Hg6SeSTe4 in Cm | mBEEF | volume: 32 Å³ per atom
Ru<sub>4</sub>Rh<sub>3</sub>Ni in P-6m2, No. 187 | MACE-MPA-0 (machine-learned potential) | volume: 14 Å³ per atom